Crystal	Symmetry	System	Method	Remark	Formation energy [eV]
tetragonal BeHgGeSe<sub>4</sub>	I-4	neutral missing Hg atom, 35-atom host supercell, chemical potentials taken from the elemental phases	HSE06	doubtful: it includes the strain energy of another functional's geometry	3.05
hexagonal IrB<sub>3</sub>	P-6m2	neutral missing B atom (6-fold site), 72-site supercell, μ_Ir at the Ir-rich limit	HSE06	doubtful: it includes the strain energy of another functional's geometry	0.32
monoclinic Mn<sub>6</sub>N	C2/m	neutral N interstitial, 28-site supercell, μ_Mn at the Mn-rich limit	PBEsol	-	0.67
FrCdCl3	Pm-3m	neutral Fr vacancy, 40-atom cell, from the pure elements	r2SCAN+D3(BJ)	-	6.28
monoclinic Zr<sub>2</sub>N<sub>2</sub>O	C2/m	neutral missing Zr atom (6-fold site), 30-atom host supercell, chemical potentials taken from the elemental phases	MACE-MPA-0 (machine-learned potential)	-	9.71
LiAgAl2S4	I-4	neutral Al interstitial, 32-atom cell, from the pure elements	r2SCAN+D3(BJ)	-	4.13
tetragonal MgLa<sub>2</sub>Si<sub>2</sub>	P4/mbm	neutral missing La atom, 30-atom host supercell, chemical potentials taken from the elemental phases	HSE06	doubtful: it includes the strain energy of another functional's geometry	4.52
rhombohedral Hf<sub>4</sub>O	R-3	neutral H interstitial, 30-site supercell, μ_O at the O-rich limit	HSE06	doubtful: it includes the strain energy of another functional's geometry	-0.35
rhombohedral Hf<sub>2</sub>NbCr<sub>2</sub>C<sub>5</sub>	R3m	neutral missing Hf atom (site 2 of 2), 40-atom host supercell, chemical potentials taken from the elemental phases	r2SCAN	-	8.04
triclinic Ag<sub>5</sub>In<sub>4</sub>	P-1	neutral missing Ag atom (next to 6 Ag and 6 In), 36-site supercell, μ_In at the In-rich limit	LDA	doubtful: it includes the strain energy of another functional's geometry	0.56
CsTaP2O8	C2/m	neutral Cs vacancy, 48-atom cell, from the pure elements	PET-OMat-S (machine-learned potential)	-	5.00
MgTa2N4	Cmcm	neutral Ta vacancy, 42-atom cell, from the pure elements	r2SCAN+D3(BJ)	-	12.30
triclinic MoSiC<sub>2</sub>	P1	neutral missing Si atom (site 1 of 3), 24-atom host supercell, chemical potentials taken from the elemental phases	OFR2	doubtful: it includes the strain energy of another functional's geometry	4.68
tetragonal YMo<sub>2</sub>Si<sub>2</sub>C	P4/mmm	neutral Y interstitial, 48-atom host supercell, chemical potentials taken from the elemental phases	r2SCAN+D3(BJ)-ATM	-	4.60
monoclinic SnSi<sub>6</sub>	Cm	neutral missing Si atom (site 1 of 12), 42-site supercell, μ_Sn at the Sn-rich limit	BLYP	doubtful: it includes the strain energy of another functional's geometry	0.16
monoclinic NiAg<sub>8</sub>In<sub>5</sub>	Pm	neutral missing In atom (site 5 of 5), 28-atom host supercell, chemical potentials taken from the elemental phases	r2SCAN	-	0.68